Calculated properties

[r2SCAN meta-GGA] monoclinic hafnium dioxide, N atom occupying an O lattice site complexed with a Sc atom occupying a Hf lattice site, lowest-energy configuration for each charge state (remark: the pair may not be bound; not checked against measurements): relaxation volume in charge state -2 with the Fermi level at the valence band maximum = 5.5 Å3, relaxation volume ΔV_rel of the -2 charge state, Fermi energy at the conduction band edge = 3.8 Å3, biaxial strain coefficient of the formation energy ((001) plane, tensile strain positive) in charge state -2, Fermi energy at the valence-band maximum = -95 meV/%, rate of change of formation energy with axial tensile strain, stress applied along [100] only, charge -2, electron chemical potential at the valence band maximum = -110 meV/%
[r2SCAN + Kubo-Greenwood on PBEsol geometries] titanium disilicide (Fddd), rhenium atoms randomly occupying titanium lattice sites, concentration 36% on the titanium sublattice, 11.9 per 100 sites overall, frozen ions, orientationally averaged: residual electrical resistivity = 264 micro-ohm cm, ratio of residual resistivity ρ_0 to defect content = 22 μΩ cm per % of sites
[RPBE at r2SCAN's lattice] aluminium nitride, O atom occupying a N lattice site complexed with a Zr atom occupying an Al lattice site, charge -1, Cs symmetry, atom: the defect's O, with 3 Al and 1 Zr as neighbours: ω_E (stiffest axis, all other atoms clamped) = 704 1/cm
[B2GP-PLYP-D3(BJ)//ωB97X-D3(BJ)] gas-phase reaction Mo(CO)5(C4H8O) → Mo(CO)5 + C4H8O, thf: tetrahydrofuran (remark: not checked against measurements): D_0 = 1.25 eV
[DD-r2SCAN] gallium mononitride, Zn atom occupying a Ga lattice site complexed with a Ga vacancy, net spin moment: 0 μB for charge 0, 1 μB for charge -1, metastable defect configuration for charge -1 (remark: the same atoms are lower as another defect; such values missed their lab check): classical (Franck-Condon) emission energy for radiative electron capture at charge 0 = 0.51 eV, E_abs for electron photoemission to the conduction band from q = -1 (vertical) = 2.53 eV, photon energy of vertical emission on hole capture at charge -1, if radiative = 1.16 eV, vertical absorption energy for exciting a valence band electron to the defect at charge 0 = 3.18 eV
[HSE06 hybrid DFT] ordered Mg0.125Zn0.875Se (F-43m), interstitial Pd atom, ordered alloy: shortest Pd–Zn separation, defect charge +1 = 2.65 angstrom, shortest Pd–Zn separation, defect charge 0 = 2.50 angstrom
[TASK] oxygen interstitial near the heterointerface of an amorphous ZrO2 film on amorphous Al2O3, d = 5.3 Å into a-ZrO2 (interface 1), coordination 1 O + 2 Zr for charge +2 and 3 Zr for charge -2 (remark: one site in one model; the glass itself may hold the carrier; the same calculation in HSE06 missed its lab check): (+1/0) charge transition level above the VBM of amorphous ZrO2 = 0.80 eV
[RPBE on r2SCAN geometries] added Y atom in a-W2N, geometry-optimized from the largest cavities, site average (remark: the same calculation in r2SCAN missed its lab check; a learned potential made the glass; a lower path may be missing; an estimate, as the glass settled further at some sites; single hops understate the barrier to diffusion): E_sol at the saddle point of the easiest hop, referenced to bulk Y = 1.02 eV
[HSE06 on r2SCAN geometries] cubic In2O3 (Ia-3) doped with 1.9×10²¹ cm⁻³ I (4.17% of the O sites), periodically repeated neutral dopants, lattice constants fixed at the undoped r2SCAN values, no SOC (remark: this method missed its lab check): absorption-edge blueshift of the pristine host in the rigid-band approximation (RBA) at equivalent electron doping = 1.735 eV, optical effective mass of the undoped host in the rigid-band approximation at the same electron concentration = 0.440 m_0, unscreened plasma energy of the undoped host in the rigid-band approximation at the same electron concentration = 2.45 eV
[ωB97M-V/SMD//B3LYP-D4] the fourth transition state in the aqueous cleavage of the Si-Ge bond of SiH2(GeH3)-GeH3 (a cluster model of SiGe) by HF2⁻, 4 further explicit waters, etchant at 1 mol/L, associative path; at this point: H transfer: IAO partial charge of the central Si = 0.99 e, intrinsic atomic orbital (IAO) charge of the departing germanium = -0.19 e
[r2SCAN+rVV10] clean Ta(110), band of the bend of CH bonded to two C and two Ta (mixed with the C-C stretch of CH bonded to two C and two Ta; the 7th highest in wavenumber of 9 such; one mode per cell) at the reacting site after the step RuCp2 → Ru(C5H5)* + C5H5*, lateral cell size 1.2 nm² (remark: such values missed their lab check in r2SCAN+rVV10; the product may have lower forms): harmonic wavenumber = 823 1/cm
[r2SCAN on rescaled RPBE geometries] nickel (Fm-3m), vacancy-trapped sulfur, FM, S coordinated by 12 Ni, including the vacancy formation energy, relative to S2 gas (remark: not checked against measurements; this functional tends to overestimate metals' moments): energy of solution ΔE_sol (ZPE not included) = 0.00 eV, solution energy including RPBE zero-point energy = 0.00 eV
[PBEsol ΔSCF on r2SCAN+rVV10 geometries] clean In2O3(111) (bixbyite, space group Ia-3), O atom (in HO2; bonded to H and O, and to In of the surface) of reacted H2O2 (split into HO2 (on In) and H (on O)), at a coverage of 0.56/nm² (remark: not checked against measurements; other products may be lower; less sure, as electrons probably drifted into a level that the hole pulls down): O 1s core-level shift with respect to O bound to H and another O in gaseous H2O2 = -1.78 eV
[ωB97M-V//ωB97X-D3(BJ)] gas-phase formation of Ir(NH2)2F4 and HF from Ir(NH2)F5 and NH3 by protonolysis (remark: this method missed its lab check on transition metals' reaction enthalpies; strong spin-orbit coupling is left out): enthalpy of reaction at 298 K = -81.2 kJ/mol, reaction Gibbs free energy (T = 100 °C, p = 1 bar) = -76.7 kJ/mol, reaction Gibbs free energy (T = 200 °C, p = 1 bar) = -75.8 kJ/mol, reaction Gibbs free energy (T = 300 °C, p = 1 bar) = -75.3 kJ/mol, reaction Gibbs free energy (T = 400 °C, p = 1 bar) = -74.9 kJ/mol
[DFT-LDA] Ruddlesden-Popper Sr5Ti4O13 with 2 La for Sr and 2 Al for Ti in 2 formula units, lowest arrangement found, stress-free, space group P-1, the ideal Ruddlesden-Popper cell's axes a ≤ b (remark: the same calculation in r2SCAN+rVV10 missed its lab check): soft-mode frequency (E ∥ a) = 144 1/cm, polar soft-mode frequency ω_SM along b = 144 1/cm, ω_soft (E ∥ c) = 175 1/cm, fraction of the a-axis ionic permittivity due to the soft mode = 0.27, b-axis soft-mode contribution normalized to the b-axis ionic dielectric constant = 0.28, fractional soft-mode contribution to ε_ion along c = 0.14
[r2SCAN meta-GGA] RuTi (Pm-3m), Sb on Ti's site, rich limits set by the pure elements or spontaneous vacancies, ignoring other compounds (remark: not checked against measurements): defect formation energy of dissolved Sb, Ru-rich chemical potentials, bulk Sb reference = -0.53 eV, defect formation energy of dissolved Sb, Ti-rich chemical potentials, bulk Sb reference = 1.17 eV